DFT results

PBEsol+DMFT gives the SrIrCoSi2(100) surface (#119) (film 4.0 angstroms in thickness) a largest lasting magnetic moment of any d shell in the paramagnetic regime of 0.590 μ_B, a max. instantaneous d moment of 1.445 μ_B and a mass enhancement m*/m of 1.628.
PBEsol+DMFT predicts that Ni7Cu5 (#25) has a largest lasting magnetic moment of any d shell in the paramagnetic regime of 0.297 μ_B, a max. instantaneous d moment of 1.016 μ_B and a mass enhancement m*/m of 2.137.
PBEsol+DMFT predicts that MgLa2MoO6 (R-3) has a largest lasting magnetic moment of any d shell in the paramagnetic regime of 1.722 μ_B and a max. instantaneous d moment of 2.101 μ_B.
PBEsol+DMFT predicts that a neutral Ti vacancy (7-fold site) in Ti4Ir2Co (R-3m) (28-atom cell) has a largest lasting magnetic moment of any d shell in the paramagnetic regime of 0.335 μ_B and a max. instantaneous d moment of 1.603 μ_B.
PBEsol+DMFT predicts that Zn_Ni (site 1 of 2) in trilayer nickelate La438 (substitution level 1/6) has a largest lasting magnetic moment of any d shell in the paramagnetic regime of 0.812 μ_B and a max. instantaneous d moment of 1.054 μ_B.
PBEsol+DMFT predicts that the Zr2FePd(110) surface (#123) (film 6.8 angstroms in thickness) has a largest lasting magnetic moment of any d shell in the paramagnetic regime of 0.453 μ_B, a max. instantaneous d moment of 1.847 μ_B and a mass enhancement m*/m of 1.241.
PBEsol+DMFT gives Co7P4 (#187) a largest lasting magnetic moment of any d shell in the paramagnetic regime of 0.822 μ_B and a max. instantaneous d moment of 1.536 μ_B.
PBEsol+DMFT predicts that Sc2IrCo (#123) has a largest lasting magnetic moment of any d shell in the paramagnetic regime of 0.341 μ_B and a max. instantaneous d moment of 1.461 μ_B.
PBEsol+DMFT gives a neutral Sb-on-Fe antisite in Ca3Fe3Si2SbO14 (P321) (46-atom cell) (remark: not the ground state) a largest lasting magnetic moment of any d shell in the paramagnetic regime of 4.761 μ_B and a max. instantaneous d moment of 4.784 μ_B.
PBEsol+DMFT predicts that Y_Sr in SrSc2TiO6 (#31) (substitution level 1/4) has a largest lasting magnetic moment of any d shell in the paramagnetic regime of 0.941 μ_B and a max. instantaneous d moment of 1.349 μ_B.
PBEsol+DMFT predicts that the MnIr5(010) surface (#65) (film 5.7 angstroms in thickness) has a largest lasting magnetic moment of any d shell in the paramagnetic regime of 2.036 μ_B and a max. instantaneous d moment of 2.722 μ_B.
PBEsol+DMFT gives Co_Ru in Mo3Ru (#223) (with 12.5% cobalt) a largest lasting magnetic moment of any d shell in the paramagnetic regime of 0.552 μ_B and a max. instantaneous d moment of 1.771 μ_B.
PBEsol+DMFT predicts that Ti substituting for Au in A15 V3Au (Pm-3n) (1 in 8) has a largest lasting magnetic moment of any d shell in the paramagnetic regime of 0.551 μ_B and a max. instantaneous d moment of 1.995 μ_B.
PBEsol+DMFT gives Al substituting for Co (site 2 of 5) in Co5Pd2Ni (R3m) (20% Al) a largest lasting magnetic moment of any d shell in the paramagnetic regime of 1.276 μ_B and a max. instantaneous d moment of 1.784 μ_B.
PBEsol+DMFT predicts that In substituting for Si in MnFe2Si (Fm-3m) (1 in 8) has a largest lasting magnetic moment of any d shell in the paramagnetic regime of 2.935 μ_B and a max. instantaneous d moment of 3.225 μ_B.
PBEsol+DMFT gives NbCrPt14 (#2) a largest lasting magnetic moment of any d shell in the paramagnetic regime of 2.822 μ_B and a max. instantaneous d moment of 3.268 μ_B.
PBEsol+DMFT gives Ni_Cu in Ti3Cu2O (#213) (substitution level 1/8) a largest lasting magnetic moment of any d shell in the paramagnetic regime of 0.279 μ_B and a max. instantaneous d moment of 1.644 μ_B.
PBEsol+DMFT gives neutral V_Co (4-fold site) in PtCoGe (#156) (periodic cell with 36 atoms) a largest lasting magnetic moment of any d shell in the paramagnetic regime of 0.391 μ_B and a max. instantaneous d moment of 1.463 μ_B.
PBEsol+DMFT predicts that the Ni2AuCu(100) surface (#119) (film 3.7 angstroms in thickness) has a largest lasting magnetic moment of any d shell in the paramagnetic regime of 0.664 μ_B, a max. instantaneous d moment of 1.021 μ_B and a mass enhancement m*/m of 5.015.
PBEsol+DMFT predicts that Pt2Ni3 (#166) has a largest lasting magnetic moment of any d shell in the paramagnetic regime of 0.472 μ_B and a max. instantaneous d moment of 1.059 μ_B.
PBEsol+DMFT predicts that the Cs2SrMnBr6(10-10) surface (#164) (film 6.7 angstroms in thickness) has a largest lasting magnetic moment of any d shell in the paramagnetic regime of 4.879 μ_B and a max. instantaneous d moment of 4.891 μ_B.
PBEsol+DMFT gives VOF2 (Cc) a largest lasting magnetic moment of any d shell in the paramagnetic regime of 1.049 μ_B and a max. instantaneous d moment of 1.553 μ_B.
PBEsol+DMFT predicts that Ti3Pd4 (#148) has a largest lasting magnetic moment of any d shell in the paramagnetic regime of 0.264 μ_B and a max. instantaneous d moment of 1.643 μ_B.
PBEsol+DMFT gives neutral Sc_i in Sc2Mn2CSi2 (#139) (periodic cell with 35 atoms) a largest lasting magnetic moment of any d shell in the paramagnetic regime of 0.585 μ_B and a max. instantaneous d moment of 1.959 μ_B.
PBEsol+DMFT gives Mo15Co (#221) a largest lasting magnetic moment of any d shell in the paramagnetic regime of 0.954 μ_B and a max. instantaneous d moment of 1.763 μ_B.
PBEsol+DMFT predicts that the Ti2V2GaS8(110) surface (#44) (film 4.8 angstroms in thickness) has a largest lasting magnetic moment of any d shell in the paramagnetic regime of 2.345 μ_B and a max. instantaneous d moment of 2.687 μ_B.
PBEsol+DMFT predicts that the Sc5FeZn4(110) surface (#123) (film 4.6 angstroms in thickness) has a largest lasting magnetic moment of any d shell in the paramagnetic regime of 0.287 μ_B, a max. instantaneous d moment of 1.776 μ_B and a mass enhancement m*/m of 1.044.
PBEsol+DMFT predicts that VCl2I (#38) has a largest lasting magnetic moment of any d shell in the paramagnetic regime of 1.995 μ_B and a max. instantaneous d moment of 2.319 μ_B.
PBEsol+DMFT predicts that TaMoIr2Co4 (#38) has a largest lasting magnetic moment of any d shell in the paramagnetic regime of 0.340 μ_B and a max. instantaneous d moment of 1.773 μ_B.
PBEsol+DMFT gives Cu substituting for Fe (next to 8 Fe) in Fe3Ge (Fm-3m) (8.33% Cu) a largest lasting magnetic moment of any d shell in the paramagnetic regime of 2.344 μ_B and a max. instantaneous d moment of 2.607 μ_B.
PBEsol+DMFT gives La6RhSn2 (#157) a largest lasting magnetic moment of any d shell in the paramagnetic regime of 0.045 μ_B and a max. instantaneous d moment of 1.227 μ_B.
PBEsol+DMFT predicts that a neutral O vacancy (next to 2 Ni and 1 Te) in Ag3Ni3TeO8 (C2/m) (30-atom cell) has a largest lasting magnetic moment of any d shell in the paramagnetic regime of 1.847 μ_B and a max. instantaneous d moment of 1.892 μ_B.